First-principles data

rev-vdW-DF2 run on Al(C2H5)3 adsorbed on Al/Sc-terminated Al3Sc(111) precovered with 5.2 I per nm², 1.16 nm² cell finished: d_max(Al-C) within the adsorbate = 2.00 Å, longest carbon-carbon bond length in the adsorbate = 1.54 Å